First-principles data

According to DFT (PBEsol), NbCu3 in Pm-3m, No. 221 has a density of states within about 0.2 eV of the Fermi energy of 1.723 states/eV per atom and a mean Fermi velocity ⟨vF⟩ of 2.037 10⁵ m/s.

At the HSE06 hybrid DFT level, Hf2RuAu in Fm-3m, No. 225 shows a density of states within about 0.2 eV of the Fermi energy of 0.592 states/eV per atom, a mean Fermi velocity ⟨vF⟩ of 5.151 10⁵ m/s, an elastic stiffness constant C11 of 176.8 GPa, an elastic stiffness constant C12 of 177.4 GPa and an elastic stiffness constant C44 of 65.19 GPa.

According to DFT (PBEsol), B2 PdAl in Pm-3m, No. 221 ((001) biaxial strain, ε = +2.4%) has a density of states within about 0.2 eV of the Fermi energy of 0.325 states/eV per atom and a mean Fermi velocity ⟨vF⟩ of 10.19 10⁵ m/s.

According to HSE06 hybrid DFT, La4PAsSb2 in P2/m, No. 10 (uniaxial strain ε = -1% along [001]) has a density of states within about 0.2 eV of the Fermi energy of 0.058 states/eV per atom, an elastic strain energy of 0.848 meV/atom and a stress along the uniaxial loading direction (positive for tension) of -0.837 GPa.

According to HSE12s, HfAgNiAl in P63mc, No. 186 has a density of states within about 0.2 eV of the Fermi energy of 0.463 states/eV per atom.

At the DFT (PBEsol) level, Ta2TiNi in P4mm, No. 99 (at the lattice parameters of Zr2TiNi) shows a density of states within about 0.2 eV of the Fermi energy of 0.910 states/eV per atom, a mean Fermi velocity ⟨vF⟩ of 2.899 10⁵ m/s, a Drude ħω_p (rms average over x, y and z) of 3.789 eV, an ab-plane unscreened plasma frequency of 4.182 eV, an ωp ∥ c of 2.845 eV and a direction-averaged resistivity scaling figure of merit (ρ0λ) of 12.45 10⁻¹⁶ Ω m².

At the PBEsol+D3(BJ) level, orthorhombic copper germanide ((001) biaxial strain, ε = +0.75%) shows a density of states within about 0.2 eV of the Fermi energy of 0.262 states/eV per atom.

According to rev-vdW-DF2, Lu2Zr2Ag in I4/mmm, No. 139 has a density of states within about 0.2 eV of the Fermi energy of 1.231 states/eV per atom.

At the DFT (PBEsol) level, BaCrF6 in R-3m, No. 166 (at p = 12 GPa) shows a density of states within about 0.2 eV of the Fermi energy of 0.862 states/eV per atom, a near-EF spin polarization of 100 % and a largest local magnetic moment (spin contribution) of 1.668 μ_B.

At the DFT (PBEsol) level, Al3PN2 in P3m1, No. 156 shows a density of states within about 0.2 eV of the Fermi energy of 0.124 states/eV per atom, an isotropic shear modulus μ (Hill approximation) of 54.74 GPa, an E_Hill of 143.8 GPa, an elastic stiffness constant C11 of 193.6 GPa, an elastic stiffness constant C12 of 65.02 GPa and an elastic stiffness constant C13 of 92.55 GPa.

According to DFT (PBEsol), ScNb2Al in P4/mmm, No. 123 (remark: doubtful: the average over energy may be far from the value at the Fermi level itself, and can even change the other way) has a density of states within about 0.2 eV of the Fermi energy of 0.742 states/eV per atom.

According to HSE06 hybrid DFT, Mo6PtRh in Pm-3, No. 200 (remark: doubtful) has a density of states within about 0.2 eV of the Fermi energy of 0.601 states/eV per atom.